DFT results

| formula | symmetry | system | method | remark | ground-state charge of the core-segregated defect with E$_{F}$ at the middle of the band gap [e] | lowest-formation-energy charge state in the bulk crystal, E$_{F}$ at midgap [e] | charge transition level ε(+1/0) at the dislocation core, relative to the bulk VBM [eV] | charge transition level ε(0/-1) at the dislocation core, relative to the bulk VBM [eV] | (+2/+1) transition level above the bulk valence band maximum for the defect in bulk material [eV] | (+1/0) transition level above the bulk valence band maximum for the defect in bulk material [eV] |
|---|---|---|---|---|---|---|---|---|---|---|
| Si | Fd$\bar{3}$m | Ta_i at the core of the undissociated screw dislocation, Burgers vector 1/2⟨110⟩, line along ⟨110⟩, core structure: glide set, reconstructed with a double period, one defect per 15.4 Å of line | HSE06 on r2SCAN geometries | not checked against measurements | 0.00 | 0.00 | 0.40 | 0.73 | 0.38 | 0.55 |